Within PBEsol+D3, Al3PAsSb in P3m1 is found to have a bulk modulus of 69 GPa.